{"compound": "BaMnP2Se8", "space_group": "P-3", "method": "PBEsol", "atomic volume [A^3/atom]": 23.5}
{"compound": "zinc blende ZnTe", "system": "vanadium replacing zinc, 6.25% V doping", "method": "r2SCAN", "total magnetization of the cell [μB]": 3, "highest spin moment of any atom [μB]": 2.675}